DFT results

According to DFT-r2SCAN, a carbon dopant on an oxygen site (C_O) in monoclinic ZrO2 (3-fold Zr-coordinated O site, mean distance 2.09 Å, total magnetic moment 1 μB for q = +5 and 0 μB for q = +4, metastable configuration for q = +5) (remark: it has rearranged away from the named sites; one charge is never the lowest (negative U); such values missed their lab check) has an effective phonon energy at charge +5, +5/+4 configuration coordinate of 79 meV, a ΔE_rel at q = +4, initial geometry q = +5 of 1.75 eV, a S (q = +4, from the q = +5 geometry) of 37, an effective phonon energy at charge +4, +5/+4 configuration coordinate of 43 meV and an emission linewidth at 0 K for electron capture by the +5 charge state of 0.45 eV.